Computed values

chalcopyrite TlCuSe2 by the RPA on a second structure type (on r2SCAN's orbitals) => relative energy of the α-NaFeO2-type form by the RPA 90 meV per atom, absolute RPA energy difference from the α-NaFeO2-type form 90 meV per atom